DFT results

When oxygen vacancy occupied by two hydrogen atoms in low-density amorphous InGaZnO4 (5.53 g/cm³) (averaged over sites) is calculated with HISS + transition-state theory with r2SCAN prefactors (remark: a learned potential made the glass; not checked against measurements), the log10 of the rate per second for two metal-bound H converting to H2, lowest-barrier path, charge 0, at 100 °C is -8.0, the log10 of the rate per second for two metal-bound H converting to H2, lowest-barrier path, charge 0, at 250 °C is -1.9 and the log10 of the rate per second for two metal-bound H converting to H2, lowest-barrier path, charge 0, at 400 °C is 1.5.